Relaxed structures from a DFT study of interstitial H near the interface of pseudomorphic Al0.5Ga0.5N on GaN(0001)

They can include metastable forms and reference structures, such as a clean host or a free molecule. Learned potentials proposed many of the starting structures, and made any amorphous part.

A periodic cell (Al40Ga120HN160, charge -1), relaxed in r2SCAN:
321
Lattice="12.7344 0 0 0 11.0283 0 0 0 25.6158" pbc="T T T"
N 6.435 7.307 0.614
N 4.769 10.195 0.615
N 0 1.821 0.734
N 9.543 1.82 0.688
N 3.172 1.859 0.684
N 6.371 1.862 0.731
N 1.572 4.579 0.681
N 4.773 4.639 0.748
N 7.967 4.581 0.681
N 11.14 4.585 0.731
N 3.109 7.31 0.66
N 9.561 7.348 0.728
N 12.714 7.346 0.681
N 1.624 10.088 0.749
N 7.921 10.087 0.75
N 11.137 10.097 0.69
Ga 4.766 0.938 1.326
Ga 11.133 0.902 1.342
Ga 3.183 3.696 1.34
Ga 9.54 3.657 1.34
Ga 1.565 6.418 1.325
Ga 7.964 6.419 1.327
Ga 0.01 9.184 1.339
Ga 1.608 0.902 1.352
Ga 7.945 0.902 1.353
Ga 0.001 3.663 1.352
Ga 6.359 3.703 1.353
Ga 11.143 6.431 1.352
Ga 4.778 6.558 1.383
Ga 3.292 9.132 1.383
Ga 6.249 9.123 1.376
Ga 9.531 9.19 1.353
H 4.782 8.275 2.013
N 1.582 0.922 3.312
N 4.77 0.912 3.298
N 7.965 0.923 3.313
N 11.137 0.916 3.305
N 3.174 3.663 3.306
N 6.369 3.666 3.313
N 9.547 3.675 3.302
N 12.731 3.677 3.31
N 1.587 6.43 3.296
N 7.951 6.43 3.298
N 11.14 6.432 3.311
N 9.556 9.188 3.312
N 12.722 9.186 3.304
N 4.773 6.384 3.365
N 3.142 9.211 3.365
N 6.406 9.212 3.364
Ga 3.18 1.828 3.933
Ga 6.364 1.827 3.93
Ga 9.549 1.84 3.936
Ga 12.729 1.839 3.933
Ga 1.593 4.595 3.934
Ga 4.771 4.569 3.949
Ga 7.952 4.596 3.934
Ga 11.138 4.595 3.931
Ga 9.542 7.35 3.931
Ga 0.001 7.351 3.934
Ga 3.189 7.354 3.935
Ga 6.355 7.356 3.939
Ga 1.569 10.115 3.949
Ga 4.774 10.095 3.939
Ga 11.14 10.104 3.936
Ga 7.976 10.117 3.952
N 3.179 1.832 5.899
N 6.366 1.832 5.898
N 9.55 1.839 5.9
N 12.729 1.838 5.897
N 1.589 4.592 5.898
N 4.772 4.578 5.916
N 7.956 4.592 5.899
N 11.139 4.594 5.895
N 3.178 7.348 5.906
N 6.366 7.348 5.909
N 9.547 7.35 5.897
N 12.731 7.35 5.898
N 1.577 10.112 5.915
N 4.772 10.108 5.909
N 7.968 10.113 5.918
N 11.14 10.107 5.9
Ga 1.585 0.919 6.531
Ga 4.772 0.915 6.526
Ga 7.958 0.919 6.532
Ga 11.14 0.917 6.525
Ga 3.178 3.668 6.53
Ga 6.366 3.668 6.529
Ga 9.548 3.676 6.525
Ga 12.73 3.675 6.524
Ga 1.589 6.431 6.526
Ga 4.771 6.425 6.521
Ga 7.955 6.431 6.526
Ga 11.139 6.432 6.523
Ga 3.177 9.189 6.522
Ga 6.368 9.19 6.522
Ga 9.551 9.187 6.532
Ga 12.728 9.187 6.531
N 1.587 0.919 8.494
N 4.772 0.918 8.489
N 7.957 0.919 8.495
N 11.14 0.917 8.487
N 3.178 3.672 8.491
N 6.366 3.672 8.493
N 9.549 3.674 8.486
N 12.73 3.674 8.488
N 1.587 6.43 8.488
N 4.772 6.429 8.489
N 7.958 6.43 8.488
N 11.139 6.43 8.488
N 3.179 9.188 8.49
N 6.365 9.188 8.488
N 9.55 9.186 8.495
N 12.729 9.186 8.492
Ga 3.182 1.836 9.118
Ga 6.363 1.835 9.12
Ga 9.55 1.838 9.116
Ga 12.729 1.836 9.118
Ga 1.589 4.593 9.116
Ga 4.771 4.592 9.115
Ga 7.958 4.593 9.116
Ga 11.138 4.593 9.117
Ga 3.18 7.349 9.114
Ga 9.547 7.348 9.119
Ga 12.732 7.349 9.116
Ga 6.365 7.351 9.112
Ga 1.588 10.106 9.116
Ga 4.774 10.107 9.112
Ga 7.955 10.106 9.116
Ga 11.141 10.108 9.118
N 3.183 1.837 11.076
N 6.362 1.834 11.082
N 9.551 1.838 11.074
N 12.729 1.835 11.08
N 1.591 4.594 11.074
N 4.77 4.591 11.079
N 7.959 4.594 11.074
N 11.137 4.592 11.079
N 3.178 7.349 11.078
N 9.546 7.348 11.08
N -0.001 7.351 11.075
N 6.367 7.351 11.072
N 1.586 10.106 11.079
N 4.775 10.108 11.072
N 7.954 10.106 11.079
N 11.142 10.109 11.076
Ga 1.59 0.918 11.703
Ga 4.771 0.915 11.714
Ga 7.958 0.918 11.703
Ga 11.138 0.916 11.715
Ga 3.179 3.673 11.713
Ga 6.366 3.675 11.703
Ga 9.546 3.673 11.714
Ga 12.733 3.675 11.704
Ga 1.587 6.43 11.713
Ga 4.774 6.432 11.701
Ga 7.954 6.43 11.713
Ga 11.141 6.432 11.704
Ga 3.182 9.189 11.701
Ga 6.362 9.187 11.712
Ga 9.549 9.189 11.703
Ga 12.73 9.187 11.713
N 1.621 0.936 13.657
N 4.742 0.899 13.681
N 7.989 0.936 13.657
N 11.109 0.899 13.681
N 0.029 3.693 13.657
N 3.15 3.656 13.681
N 6.397 3.693 13.657
N 9.518 3.656 13.681
N 1.558 6.413 13.681
N 7.926 6.413 13.681
N 11.172 6.449 13.658
N 4.805 6.45 13.655
N 3.213 9.207 13.656
N 6.334 9.171 13.68
N 9.58 9.207 13.657
N 12.701 9.17 13.681
Al 3.181 1.836 14.26
Ga 6.366 1.837 14.273
Al 9.549 1.836 14.262
Ga 12.733 1.837 14.274
Al 1.589 4.594 14.261
Ga 4.774 4.595 14.272
Al 7.957 4.594 14.261
Ga 11.142 4.594 14.274
Ga 3.183 7.351 14.272
Al 6.365 7.351 14.26
Ga 9.55 7.351 14.273
Al 12.732 7.351 14.261
Ga 1.591 10.108 14.273
Al 4.773 10.108 14.26
Ga 7.958 10.108 14.273
Al 11.141 10.108 14.261
N 3.148 1.817 16.154
N 9.516 1.817 16.155
N 0.027 1.853 16.231
N 6.395 1.853 16.229
N 1.556 4.574 16.155
N 4.803 4.611 16.228
N 7.925 4.574 16.154
N 11.17 4.61 16.231
N 6.332 7.331 16.154
N 12.699 7.332 16.155
N 3.211 7.368 16.229
N 9.579 7.368 16.23
N 1.619 10.125 16.23
N 4.74 10.089 16.154
N 7.987 10.125 16.23
N 11.107 10.089 16.155
Al 1.593 0.92 16.797
Ga 4.765 0.914 16.802
Al 7.962 0.92 16.797
Ga 11.132 0.912 16.805
Al 0.002 3.676 16.798
Ga 3.173 3.67 16.8
Al 6.369 3.677 16.795
Ga 9.541 3.669 16.803
Ga 1.581 6.427 16.802
Al 4.777 6.434 16.795
Ga 7.949 6.427 16.801
Al 11.145 6.434 16.797
Al 3.185 9.192 16.796
Ga 6.357 9.184 16.801
Al 9.553 9.192 16.797
Ga 12.723 9.184 16.802
N 1.623 0.938 18.687
N 7.992 0.938 18.687
N 0.031 3.693 18.689
N 6.4 3.695 18.684
N 4.808 6.451 18.684
N 11.175 6.45 18.687
N 3.215 9.21 18.685
N 9.584 9.21 18.687
N 4.741 0.901 18.757
N 11.108 0.898 18.761
N 3.148 3.656 18.754
N 9.517 3.654 18.759
N 1.555 6.412 18.757
N 7.926 6.412 18.756
N 6.333 9.171 18.755
N 12.699 9.17 18.757
Ga 0.005 1.839 19.337
Al 3.174 1.835 19.331
Ga 6.374 1.843 19.333
Al 9.543 1.832 19.335
Al 1.584 4.588 19.33
Ga 4.781 4.597 19.33
Al 7.952 4.588 19.33
Ga 11.148 4.597 19.335
Al 6.36 7.348 19.327
Al 12.725 7.349 19.33
Ga 3.188 7.355 19.329
Ga 9.557 7.356 19.332
Ga 1.596 10.113 19.333
Al 4.768 10.106 19.328
Ga 7.965 10.113 19.333
Al 11.135 10.104 19.336
N 3.14 1.819 21.217
N 9.512 1.812 21.224
N 1.551 4.567 21.216
N 7.921 4.567 21.215
N 6.331 7.328 21.212
N 12.691 7.332 21.216
N 4.736 10.09 21.212
N 11.104 10.085 21.225
N 0.028 1.851 21.294
N 6.4 1.857 21.287
N 4.804 4.609 21.284
N 11.171 4.61 21.292
N 3.209 7.367 21.282
N 9.582 7.371 21.286
N 1.618 10.127 21.287
N 7.989 10.127 21.287
Al 1.595 0.918 21.873
Ga 4.763 0.92 21.856
Al 7.959 0.917 21.873
Ga 11.13 0.909 21.873
Al 0.001 3.674 21.869
Ga 3.173 3.672 21.87
Al 6.367 3.679 21.87
Ga 9.538 3.666 21.869
Ga 1.573 6.422 21.855
Al 4.777 6.433 21.857
Ga 7.952 6.422 21.854
Al 11.144 6.434 21.867
Al 3.184 9.192 21.858
Ga 6.355 9.184 21.858
Al 9.55 9.191 21.873
Ga 12.725 9.183 21.873
N 4.808 6.454 23.738
N 3.217 9.21 23.739
N 1.628 0.934 23.764
N 4.736 0.919 23.797
N 7.987 0.933 23.765
N 11.104 0.891 23.826
N 9.514 3.646 23.823
N 0.03 3.686 23.76
N 3.147 3.663 23.823
N 6.397 3.703 23.76
N 1.536 6.401 23.797
N 7.937 6.401 23.795
N 11.173 6.447 23.757
N 6.327 9.168 23.801
N 9.578 9.209 23.765
N 12.7 9.168 23.827
Ga 0.004 1.83 24.401
Al 3.179 1.843 24.404
Ga 6.366 1.847 24.398
Al 9.541 1.825 24.408
Al 1.581 4.59 24.401
Ga 4.777 4.617 24.418
Al 7.954 4.59 24.401
Ga 11.144 4.591 24.396
Ga 3.173 7.346 24.366
Al 6.374 7.34 24.374
Al 12.726 7.345 24.401
Ga 9.551 7.35 24.395
Ga 1.611 10.101 24.42
Al 4.769 10.125 24.375
Ga 7.943 10.1 24.421
Al 11.135 10.099 24.41

A periodic cell (Al40Ga120HN160, net moment 1 μB), relaxed in r2SCAN:
321
Lattice="12.7344 0 0 0 11.0283 0 0 0 25.6158" pbc="T T T"
N 3.18 1.784 0.61
Ga 3.175 3.672 0.621
N 1.542 4.621 0.61
N 0.004 1.842 0.714
N 6.364 1.841 0.715
N 9.547 1.838 0.672
N 4.808 4.615 0.666
N 7.953 4.593 0.673
N 11.143 4.596 0.719
N 6.362 7.35 0.673
N 3.183 7.35 0.714
N 9.55 7.354 0.719
N 12.732 7.352 0.671
N 1.591 10.11 0.718
N 4.773 10.108 0.671
N 7.959 10.112 0.719
N 11.139 10.11 0.673
Ga 1.586 0.918 1.35
Ga 4.778 0.911 1.337
Ga 7.966 0.922 1.349
Ga 11.133 0.915 1.336
Ga 9.543 3.672 1.337
Ga 1.584 6.442 1.337
Ga 7.953 6.431 1.337
Ga 11.145 6.437 1.349
Ga 3.188 9.195 1.348
Ga 6.364 9.188 1.336
Ga 9.555 9.194 1.349
Ga 12.724 9.188 1.336
Ga 6.377 3.673 1.352
Ga 12.729 3.674 1.35
Ga 4.777 6.445 1.351
H 3.209 3.691 2.544
N 1.598 0.923 3.3
N 4.769 0.92 3.292
N 7.957 0.924 3.3
N 11.144 0.922 3.292
N 0.007 3.68 3.3
N 6.365 3.681 3.301
N 9.549 3.675 3.292
N 1.59 6.429 3.292
N 4.778 6.431 3.301
N 7.957 6.433 3.293
N 11.145 6.435 3.3
N 3.185 9.188 3.3
N 6.366 9.191 3.291
N 9.552 9.194 3.3
N 12.731 9.191 3.291
N 3.188 3.679 3.555
Ga -0.001 1.838 3.943
Ga 6.366 1.838 3.944
Ga 9.552 1.839 3.941
Ga 7.967 4.598 3.942
Ga 11.136 4.597 3.938
Ga 3.183 7.351 3.944
Ga 6.374 7.36 3.942
Ga 9.55 7.355 3.937
Ga 12.73 7.359 3.941
Ga 1.588 10.103 3.938
Ga 4.779 10.104 3.942
Ga 7.959 10.112 3.937
Ga 11.142 10.113 3.94
Ga 3.185 1.776 4.004
Ga 1.538 4.629 4.003
Ga 4.835 4.63 4.009
N 0.001 1.84 5.897
N 3.183 1.828 5.934
N 6.364 1.84 5.897
N 9.55 1.84 5.894
N 1.582 4.602 5.934
N 4.787 4.603 5.938
N 7.959 4.595 5.895
N 11.142 4.595 5.892
N 0 7.354 5.894
N 3.183 7.352 5.898
N 6.367 7.354 5.895
N 9.55 7.353 5.891
N 1.59 10.11 5.893
N 4.776 10.11 5.895
N 7.958 10.111 5.891
N 11.142 10.111 5.893
Ga 7.96 0.919 6.534
Ga 11.141 0.919 6.534
Ga 9.551 3.677 6.534
Ga 7.96 6.435 6.534
Ga 11.141 6.434 6.534
Ga 3.182 9.193 6.536
Ga 6.369 9.192 6.535
Ga 9.55 9.191 6.532
Ga 12.732 9.192 6.534
Ga 1.583 0.913 6.553
Ga 4.783 0.913 6.553
Ga 3.184 3.678 6.554
Ga 6.378 3.673 6.555
Ga 12.724 3.674 6.553
Ga 1.589 6.445 6.553
Ga 4.777 6.446 6.555
N 1.588 0.918 8.503
N 4.778 0.918 8.501
N 7.959 0.92 8.491
N 11.142 0.92 8.488
N 3.183 3.677 8.502
N 6.37 3.675 8.505
N 9.551 3.677 8.489
N 12.731 3.675 8.503
N 1.592 6.438 8.501
N 4.775 6.438 8.505
N 7.959 6.434 8.489
N 11.142 6.433 8.491
N -0.001 9.191 8.489
N 3.183 9.192 8.493
N 6.367 9.191 8.489
N 9.55 9.191 8.489
Ga 3.184 1.837 9.131
Ga 6.369 1.836 9.136
Ga 9.551 1.84 9.124
Ga 12.729 1.836 9.135
Ga 1.591 4.597 9.131
Ga 4.776 4.596 9.134
Ga 7.963 4.598 9.129
Ga 11.138 4.596 9.131
Ga 3.182 7.356 9.136
Ga 6.371 7.356 9.129
Ga 9.549 7.353 9.125
Ga 12.732 7.355 9.128
Ga 1.589 10.107 9.132
Ga 4.777 10.108 9.13
Ga 7.958 10.109 9.126
Ga 11.142 10.111 9.123
N 3.184 1.839 11.086
N 6.364 1.837 11.092
N 9.551 1.84 11.08
N 12.73 1.837 11.091
N 1.592 4.597 11.085
N 4.772 4.595 11.091
N 7.96 4.598 11.084
N 11.138 4.595 11.088
N 0 7.354 11.083
N 3.179 7.352 11.093
N 6.369 7.354 11.084
N 9.547 7.352 11.084
N 1.588 10.107 11.09
N 4.776 10.11 11.084
N 7.955 10.109 11.085
N 11.143 10.111 11.079
Ga 1.591 0.92 11.713
Ga 4.772 0.918 11.724
Ga 7.96 0.92 11.711
Ga 11.138 0.918 11.722
Ga -0.001 3.678 11.713
Ga 3.18 3.676 11.724
Ga 6.368 3.678 11.713
Ga 9.547 3.675 11.722
Ga 1.587 6.433 11.724
Ga 4.776 6.435 11.713
Ga 7.957 6.433 11.722
Ga 11.142 6.435 11.711
Ga 3.183 9.192 11.715
Ga 6.365 9.19 11.723
Ga 9.551 9.192 11.708
Ga 12.73 9.19 11.722
N 1.623 0.938 13.668
N 4.743 0.902 13.693
N 7.99 0.938 13.666
N 11.11 0.902 13.69
N 0.031 3.695 13.668
N 3.151 3.659 13.693
N 6.398 3.695 13.668
N 9.519 3.659 13.691
N 1.559 6.415 13.692
N 7.927 6.416 13.691
N 4.806 6.452 13.668
N 11.173 6.452 13.666
N 3.214 9.209 13.67
N 6.335 9.173 13.691
N 9.582 9.209 13.663
N 12.702 9.173 13.691
Ga 0 1.84 14.278
Al 3.183 1.839 14.268
Ga 6.368 1.84 14.278
Al 9.55 1.839 14.265
Al 1.591 4.596 14.268
Ga 4.776 4.596 14.279
Al 7.958 4.596 14.266
Ga 11.143 4.597 14.277
Al -0.001 7.353 14.266
Ga 3.184 7.353 14.278
Al 6.367 7.353 14.266
Ga 9.551 7.354 14.275
Ga 1.591 10.111 14.277
Al 4.775 10.11 14.267
Ga 7.96 10.11 14.275
Al 11.141 10.11 14.264
N 3.149 1.821 16.166
N 9.517 1.819 16.16
N 0.029 1.856 16.241
N 6.395 1.856 16.241
N 1.558 4.576 16.166
N 4.803 4.612 16.241
N 7.924 4.576 16.163
N 11.172 4.613 16.238
N 6.332 7.333 16.163
N 12.701 7.333 16.163
N 3.212 7.369 16.241
N 9.579 7.371 16.235
N 1.62 10.128 16.239
N 4.742 10.092 16.163
N 7.988 10.127 16.236
N 11.108 10.09 16.16
Al 1.595 0.923 16.798
Ga 4.766 0.915 16.801
Al 7.963 0.921 16.794
Ga 11.132 0.914 16.797
Al 0.003 3.68 16.798
Ga 3.175 3.672 16.803
Al 6.37 3.68 16.797
Ga 9.542 3.671 16.797
Ga 1.582 6.428 16.801
Al 4.779 6.435 16.797
Ga 7.951 6.43 16.797
Al 11.144 6.437 16.793
Al 3.187 9.194 16.793
Ga 6.36 9.187 16.797
Al 9.554 9.193 16.794
Ga 12.724 9.187 16.797
N 1.628 0.941 18.696
N 7.995 0.939 18.688
N 0.035 3.699 18.696
N 6.4 3.699 18.695
N 4.811 6.452 18.695
N 11.174 6.455 18.688
N 3.218 9.211 18.687
N 9.584 9.211 18.689
N 4.741 0.902 18.766
N 11.107 0.9 18.758
N 3.15 3.658 18.771
N 9.517 3.657 18.758
N 1.557 6.413 18.766
N 7.928 6.416 18.758
N 6.335 9.173 18.758
N 12.699 9.173 18.758
Ga 0.002 1.841 19.317
Al 3.178 1.837 19.33
Ga 6.378 1.841 19.317
Al 9.545 1.836 19.323
Al 1.586 4.593 19.33
Ga 4.782 4.6 19.327
Al 7.957 4.596 19.319
Ga 11.145 4.603 19.319
Ga 3.19 7.36 19.317
Al 6.366 7.352 19.319
Ga 9.557 7.358 19.324
Al 12.724 7.352 19.319
Ga 1.597 10.11 19.319
Al 4.771 10.104 19.319
Ga 7.967 10.114 19.323
Al 11.136 10.107 19.323
N 3.147 1.821 21.236
N 9.514 1.819 21.216
N 1.558 4.574 21.236
N 7.927 4.578 21.211
N 6.336 7.334 21.211
N 12.691 7.335 21.211
N 4.74 10.083 21.211
N 11.104 10.089 21.216
N 0.024 1.854 21.279
N 6.404 1.854 21.279
N 4.804 4.613 21.308
N 11.168 4.617 21.281
N 3.214 7.376 21.279
N 9.58 7.372 21.288
N 1.62 10.123 21.281
N 7.991 10.128 21.287
Al 1.58 0.912 21.837
Ga 4.782 0.904 21.833
Al 6.386 3.673 21.837
Al 12.721 3.672 21.837
Ga 1.578 6.448 21.833
Al 4.781 6.453 21.836
Al 7.967 0.92 21.854
Ga 11.128 0.912 21.852
Ga 3.174 3.672 21.855
Ga 9.541 3.671 21.851
Ga 7.952 6.429 21.853
Al 11.142 6.437 21.854
Al 3.186 9.196 21.851
Ga 6.362 9.185 21.851
Al 9.554 9.193 21.856
Ga 12.719 9.187 21.851
N 1.605 0.922 23.727
N 7.997 0.94 23.749
N 0.009 3.688 23.727
N 6.429 3.687 23.73
N 4.816 6.484 23.73
N 11.175 6.454 23.75
N 3.218 9.214 23.748
N 4.759 0.881 23.79
N 11.104 0.899 23.812
N 9.516 3.655 23.811
N 1.548 6.44 23.79
N 7.924 6.412 23.814
N 6.339 9.172 23.811
N 9.585 9.211 23.751
N 12.692 9.173 23.811
N 3.147 3.656 23.896
Al 3.179 1.749 24.312
Al 1.511 4.637 24.312
Ga 4.865 4.648 24.302
Ga 6.379 1.834 24.38
Al 9.547 1.836 24.392
Ga 12.73 1.837 24.378
Al 7.97 4.595 24.391
Ga 11.133 4.601 24.384
Ga 3.185 7.363 24.379
Al 6.375 7.362 24.391
Ga 9.554 7.358 24.385
Al 12.719 7.361 24.389
Ga 1.587 10.1 24.383
Al 4.779 10.096 24.389
Ga 7.967 10.114 24.385
Al 11.134 10.11 24.392

A periodic cell (Al40Ga120HN160, net moment 1 μB), relaxed in r2SCAN:
321
Lattice="12.7344 0 0 0 11.0283 0 0 0 25.6158" pbc="T T T"
N 0.002 1.841 0.723
N 3.182 1.832 0.67
N 6.368 1.841 0.723
N 9.549 1.84 0.677
N 1.589 4.595 0.67
N 4.777 4.597 0.716
N 7.957 4.596 0.677
N 11.145 4.598 0.723
N 3.185 7.355 0.716
N 6.371 7.356 0.67
N 9.552 7.356 0.722
N 12.727 7.356 0.67
N 1.593 10.11 0.722
N 4.774 10.108 0.676
N 7.961 10.114 0.722
N 11.14 10.112 0.676
Ga 1.597 0.922 1.345
Ga 4.77 0.916 1.332
Ga 7.964 0.925 1.345
Ga 11.137 0.919 1.333
Ga 0.007 3.682 1.345
Ga 3.178 3.67 1.318
Ga 6.371 3.682 1.345
Ga 9.545 3.676 1.333
Ga 1.582 6.434 1.318
Ga 4.785 6.44 1.33
Ga 7.954 6.432 1.332
Ga 11.147 6.439 1.344
Ga 3.189 9.193 1.345
Ga 6.363 9.189 1.332
Ga 9.556 9.196 1.345
Ga 12.728 9.189 1.332
N 1.591 0.916 3.3
N 4.775 0.914 3.292
N 7.961 0.924 3.3
N 11.14 0.922 3.293
N 0.004 3.68 3.301
N 3.181 3.65 3.269
N 6.366 3.68 3.301
N 9.549 3.678 3.293
N 1.567 6.446 3.269
N 4.799 6.448 3.276
N 7.961 6.434 3.292
N 11.14 6.436 3.299
N 3.185 9.189 3.301
N 6.369 9.194 3.292
N 9.552 9.194 3.3
N 12.729 9.194 3.292
Ga 0 1.84 3.928
Ga 3.184 1.83 3.929
Ga 6.365 1.84 3.928
Ga 9.551 1.842 3.932
Ga 1.601 4.602 3.927
Ga 4.766 4.601 3.924
Ga 7.959 4.598 3.932
Ga 11.142 4.597 3.928
Ga 3.183 7.343 3.924
Ga 6.376 7.359 3.929
Ga 9.55 7.354 3.928
Ga 12.727 7.359 3.929
Ga 1.59 10.106 3.929
Ga 4.777 10.107 3.932
Ga 7.959 10.113 3.928
Ga 11.142 10.114 3.932
H 3.182 5.515 4.768
N 3.183 1.839 5.888
N 6.37 1.837 5.888
N 9.551 1.839 5.89
N 12.73 1.837 5.888
N 1.574 4.587 5.909
N 4.792 4.587 5.907
N 7.962 4.597 5.889
N 11.138 4.596 5.888
N -0.001 7.354 5.888
N 3.183 7.373 5.907
N 6.368 7.354 5.888
N 9.55 7.353 5.887
N 1.589 10.114 5.888
N 4.777 10.115 5.89
N 7.959 10.109 5.887
N 11.142 10.109 5.889
Ga 1.589 0.923 6.523
Ga 4.777 0.923 6.523
Ga 7.96 0.917 6.523
Ga 11.14 0.918 6.523
Ga 3.183 3.673 6.531
Ga 6.381 3.669 6.53
Ga 9.55 3.677 6.523
Ga 12.718 3.669 6.531
Ga 1.587 6.438 6.531
Ga 4.779 6.437 6.531
Ga 7.959 6.435 6.523
Ga 11.141 6.434 6.522
Ga 0 9.192 6.523
Ga 3.183 9.209 6.531
Ga 6.367 9.192 6.523
Ga 9.55 9.19 6.522
N 1.59 0.921 8.482
N 4.775 0.922 8.48
N 7.958 0.919 8.482
N 11.141 0.919 8.479
N 3.183 3.677 8.485
N 6.37 3.675 8.488
N 9.55 3.677 8.48
N 12.729 3.675 8.488
N 1.59 6.435 8.485
N 4.775 6.435 8.487
N 7.958 6.434 8.479
N 11.141 6.434 8.482
N -0.001 9.192 8.479
N 3.182 9.196 8.488
N 6.366 9.192 8.479
N 9.55 9.191 8.481
Ga 3.184 1.839 9.116
Ga 6.367 1.837 9.118
Ga 9.551 1.84 9.113
Ga 12.731 1.837 9.119
Ga 1.59 4.596 9.114
Ga 4.775 4.595 9.117
Ga 7.961 4.598 9.116
Ga 11.139 4.596 9.119
Ga -0.001 7.355 9.115
Ga 3.182 7.355 9.117
Ga 6.369 7.355 9.115
Ga 9.549 7.353 9.115
Ga 1.588 10.112 9.118
Ga 4.777 10.113 9.116
Ga 7.958 10.109 9.116
Ga 11.142 10.111 9.113
N 3.185 1.84 11.071
N 6.364 1.837 11.076
N 9.552 1.84 11.069
N 12.731 1.837 11.076
N 1.593 4.597 11.07
N 4.772 4.595 11.075
N 7.961 4.598 11.071
N 11.139 4.595 11.076
N 0.001 7.355 11.07
N 3.18 7.353 11.075
N 6.369 7.355 11.07
N 9.547 7.352 11.074
N 1.588 10.11 11.076
N 4.777 10.112 11.071
N 7.956 10.109 11.074
N 11.144 10.112 11.069
Ga 1.592 0.921 11.704
Ga 4.773 0.919 11.714
Ga 7.96 0.921 11.703
Ga 11.139 0.919 11.713
Ga 0 3.678 11.702
Ga 3.181 3.676 11.713
Ga 6.368 3.678 11.702
Ga 9.548 3.676 11.714
Ga 1.589 6.433 11.712
Ga 4.776 6.435 11.702
Ga 7.957 6.434 11.713
Ga 11.143 6.436 11.703
Ga 3.184 9.193 11.702
Ga 6.365 9.191 11.713
Ga 9.551 9.192 11.702
Ga 12.731 9.191 11.713
N 1.623 0.939 13.656
N 4.744 0.903 13.68
N 7.99 0.939 13.655
N 11.111 0.902 13.679
N 0.031 3.696 13.655
N 3.152 3.659 13.679
N 6.398 3.696 13.655
N 9.519 3.659 13.68
N 1.56 6.417 13.679
N 7.927 6.417 13.679
N 4.806 6.453 13.655
N 11.173 6.453 13.656
N 3.215 9.21 13.655
N 6.335 9.174 13.679
N 9.582 9.21 13.655
N 12.702 9.174 13.679
Ga 0 1.84 14.273
Al 3.183 1.84 14.261
Ga 6.368 1.84 14.273
Al 9.55 1.839 14.261
Al 1.591 4.597 14.26
Ga 4.776 4.597 14.272
Al 7.959 4.597 14.261
Ga 11.143 4.597 14.273
Al 0 7.354 14.26
Ga 3.184 7.354 14.272
Al 6.367 7.354 14.26
Ga 9.551 7.355 14.273
Ga 1.592 10.111 14.273
Al 4.775 10.111 14.261
Ga 7.96 10.111 14.273
Al 11.142 10.111 14.261
N 3.15 1.821 16.155
N 9.517 1.82 16.155
N 0.029 1.857 16.231
N 6.396 1.857 16.231
N 1.558 4.577 16.155
N 4.805 4.614 16.231
N 7.926 4.577 16.155
N 11.172 4.614 16.231
N 6.334 7.335 16.155
N 12.701 7.335 16.155
N 3.213 7.371 16.23
N 9.58 7.371 16.231
N 1.621 10.128 16.231
N 4.742 10.092 16.155
N 7.988 10.128 16.231
N 11.109 10.092 16.155
Al 1.596 0.923 16.796
Ga 4.767 0.916 16.8
Al 7.963 0.923 16.796
Ga 11.134 0.916 16.8
Al 0.004 3.68 16.796
Ga 3.175 3.673 16.8
Al 6.371 3.68 16.796
Ga 9.542 3.673 16.8
Ga 1.583 6.43 16.8
Al 4.779 6.437 16.796
Ga 7.951 6.43 16.8
Al 11.146 6.437 16.796
Al 3.188 9.194 16.795
Ga 6.359 9.187 16.8
Al 9.555 9.194 16.796
Ga 12.726 9.187 16.8
N 1.626 0.941 18.689
N 7.994 0.941 18.689
N 0.035 3.698 18.689
N 6.402 3.698 18.689
N 4.81 6.455 18.689
N 11.177 6.455 18.689
N 3.218 9.212 18.689
N 9.585 9.212 18.689
N 4.743 0.902 18.759
N 11.11 0.902 18.759
N 3.151 3.659 18.759
N 9.518 3.659 18.759
N 1.559 6.416 18.759
N 7.927 6.416 18.759
N 6.335 9.173 18.759
N 12.702 9.173 18.759
Ga 0.007 1.844 19.329
Al 3.179 1.837 19.328
Ga 6.375 1.844 19.329
Al 9.546 1.837 19.329
Al 1.587 4.594 19.328
Ga 4.783 4.601 19.329
Al 7.954 4.594 19.328
Ga 11.15 4.601 19.329
Ga 3.191 7.358 19.329
Al 6.363 7.351 19.328
Ga 9.558 7.358 19.329
Al 12.729 7.351 19.328
Ga 1.599 10.115 19.329
Al 4.771 10.108 19.328
Ga 7.966 10.116 19.329
Al 11.138 10.108 19.328
N 3.148 1.818 21.22
N 9.515 1.819 21.221
N 1.556 4.576 21.22
N 7.924 4.576 21.22
N 6.332 7.333 21.22
N 12.698 7.333 21.22
N 4.74 10.09 21.219
N 11.107 10.091 21.22
N 0.031 1.858 21.29
N 6.399 1.858 21.29
N 4.807 4.615 21.29
N 11.173 4.615 21.29
N 3.215 7.372 21.29
N 9.582 7.372 21.29
N 1.623 10.129 21.289
N 7.99 10.13 21.29
Al 1.595 0.923 21.86
Ga 4.767 0.915 21.859
Al 7.963 0.923 21.861
Ga 11.133 0.916 21.86
Al 0.004 3.68 21.86
Ga 3.174 3.672 21.858
Al 6.372 3.68 21.86
Ga 9.542 3.673 21.86
Ga 1.582 6.43 21.858
Al 4.78 6.438 21.859
Ga 7.95 6.429 21.859
Al 11.146 6.437 21.86
Al 3.188 9.195 21.859
Ga 6.358 9.187 21.858
Al 9.555 9.195 21.861
Ga 12.725 9.187 21.858
N 1.626 0.941 23.754
N 4.742 0.9 23.817
N 7.995 0.942 23.756
N 11.108 0.901 23.819
N 0.035 3.698 23.754
N 3.149 3.657 23.816
N 6.404 3.698 23.754
N 9.516 3.658 23.819
N 1.556 6.415 23.816
N 7.926 6.414 23.817
N 4.812 6.456 23.753
N 11.177 6.455 23.754
N 3.22 9.214 23.753
N 6.333 9.173 23.817
N 9.587 9.213 23.755
N 12.699 9.173 23.817
Ga 0.005 1.843 24.386
Al 3.181 1.835 24.39
Ga 6.372 1.843 24.386
Al 9.548 1.839 24.395
Al 1.588 4.595 24.389
Ga 4.781 4.599 24.381
Al 7.956 4.595 24.394
Ga 11.148 4.6 24.386
Ga 3.188 7.358 24.381
Al 6.367 7.353 24.39
Ga 9.556 7.357 24.386
Al 12.729 7.353 24.389
Ga 1.597 10.113 24.386
Al 4.773 10.109 24.393
Ga 7.964 10.114 24.386
Al 11.139 10.11 24.394
